Simulation summary

A two-dimensional structure of ordered MoTe1.5S0.5 (#8) (2 ML) was studied in r²SCAN (remark: doubtful), where its ionization potential equals 5.38 eV.

The (11-20) surface of CaCd2As2 (P-3m1) (8.9 Å film) was studied in GGA-PBE, where its ionization potential equals 4.25 eV.

ordered Hf0.5Zr0.5Ta2Nb3N6 (#8) was studied in r²SCAN, where its formation energy equals -1.37 eV per atom.

Within GGA-PBEsol, the (10-10) surface of wurtzite AlSb (P63mc) (7.5 Å film) is found to have a mean distance to the nearest neighbour of 2.632 Å, a distance between the film's outermost nuclei of 5.615 Å and a shortest distance between two atoms of 2.593 Å.

The (001) surface of LaYO3 (C2/m) (17.2 Å film) was studied in r²SCAN, where its surface energy equals 0.84 J/m².

Ta_Ti in ordered Hf0.5Ti0.5Si2 (#13) (substitution level 1/4) was studied in rVV10, where its density of states within about 0.4 eV of the Fermi level equals 0.290 states/eV per atom.

Within SevenNet-0 (machine-learned potential), Vac_Hf⁰ in rocksalt hafnium nitride (supercell of 32 atoms, under hafnium-rich conditions) is found to have a formation energy of 1.95 eV.

Within GGA-PBE, Zn substituting for Al in Nb6AlSiC4 (P-6m2) (1 in 4) is found to have a lattice constant a of 3.134 Å, a lattice constant c of 18.74 Å, a mean distance from the doped site to its 12 nearest neighbours of 3.013 Å and a change in volume per atom of -0.016 %.

Within HSE06@PBE, a (1 1 0)-oriented surface of 3C-silicon carbide (H-capped slab of thickness 10.9 Å) is found to have an electron affinity of 2.90 eV.

A (0 1 0)-oriented surface of modderite (cobalt arsenide) (3.5-Å-thick slab) was studied in GGA-PBE, where its mean distance to the nearest neighbour equals 2.327 Å, its distance between the film's outermost nuclei equals 2.479 Å and its shortest distance between two atoms equals 2.327 Å.

BaMg2Sb2 (#129) was studied in PW91, where its density of states within about 0.4 eV of the Fermi level equals 0.367 states/eV per atom.

B3P2Sb (I-4m2) was studied in MACE-MPA-0 (machine-learned potential), where its volume equals 13.8 Å³ per atom.

ordered Zr0.25Ti0.75B2 (#191) was studied in PET-OMat-S (machine-learned potential), where its bulk modulus equals 243 GPa.

Within r²SCAN, a (0 1 0)-oriented surface of BeZn2S2Te (#44) (5.9-Å-thick slab) is found to have an electron affinity of 3.80 eV.

A (1 1 0)-oriented surface of ZrNF (zirconium nitride fluoride) (#216) (9.1-Å-thick slab) was studied in HSE, where its computed smallest direct gap equals 4.231 eV.

Y_Sr in SrCu2O3 (#59) (substitution level 1/8) was studied in PET-OMAD-S (machine-learned potential), where its substitution energy equals -1.96 eV.

A (11-20)-oriented surface of MgAu2TiGe2 (#160) (6.4-Å-thick slab) was studied in GGA-PBE (remark: doubtful: it includes the strain energy of another functional's geometry), where its surface energy equals 1.08 J/m².

Within PET-OMAD-S+D3(BJ) (machine-learned potential), Li_i⁰ in MgCu2GeTe4 (#82) (32-atom cell, chemical potentials of the pure elements) is found to have a formation energy of -1.06 eV.

Vac_Nb⁰ (site 2 of 2) in ordered Ta0.25Nb0.75N (#44) (supercell of 32 atoms) was studied in r²SCAN, where its density of states within about 0.4 eV of the Fermi level equals 0.230 states/eV per atom.

Within GGA-PBEsol, TiNbRuMo (#216) is found to have a density of states within about 0.4 eV of the Fermi level of 0.711 states/eV per atom.

Within GGA-PBEsol, a (0 1 0)-oriented surface of BAlN2 (#31) (20.2-Å-thick slab) is found to have a mean distance to the nearest neighbour of 1.637 Å, a distance between the film's outermost nuclei of 19.19 Å and a shortest distance between two atoms of 1.535 Å.

Within MACE-MPA-0 (machine-learned potential), ordered Mg0.75Zn0.25O (#221) is found to have a volume of 9.8 Å³ per atom.

ordered Al0.25Ga0.75Te0.5Se0.5 (#8) was studied in PBE+D3(BJ), where its volume equals 27.2 Å³ per atom.

Within GGA-PBEsol, a (1 1 0)-oriented surface of ordered Hf0.5Ti0.5O2 (#12) (7.2-Å-thick slab) is found to have an ionization potential of 7.46 eV.

PtNi3 (#12) was studied in r²SCAN (remark: doubtful: it includes the strain energy of another functional's geometry), where its formation energy equals -0.07 eV per atom.

Within GGA-PBE, a (0 0 1)-oriented surface of rocksalt hafnium carbide (#225) (4.7-Å-thick slab) is found to have a work function of 3.01 eV. As measured, HfC (Fm-3m) has a work function of 3.47 eV (298 K).

Within GGA-PBE, a neutral Re vacancy in WReO6 (P4/mmm) (32-atom cell, from the pure elements) (remark: doubtful: it includes the strain energy of another functional's geometry) is found to have a formation energy of 12.93 eV.

A (1 0 0)-oriented surface of rutile germanium dioxide (6.6-Å-thick slab) was studied in GGA-PBEsol, where its mean distance to the nearest neighbour equals 1.848 Å, its distance between the film's outermost nuclei equals 6.359 Å and its shortest distance between two atoms equals 1.823 Å.

Vac_S⁰ in ordered Mg0.5Cd0.5S (#166) (28-atom cell, chemical potentials of the pure elements) was studied in DFT-LDA (remark: doubtful: it includes the strain energy of another functional's geometry), where its formation energy equals 3.11 eV.

Si2N2O (disilicon dinitride oxide) (#36) was studied in PBE0@PBE, where its computed widest gap near the Fermi level equals 7.337 eV and its computed gap between filled and empty levels equals 7.337 eV.

A neutral O vacancy (6-fold site) in HgBa2CuO4 (P4/mmm) (32-atom cell, from the pure elements) was studied in SevenNet-l3i5 (machine-learned potential), where its formation energy equals 2.09 eV.

Within GGA-PBE, a (1 0 0)-oriented surface of Ir2B3 (#12) (20.9-Å-thick slab) is found to have a work function of 5.32 eV.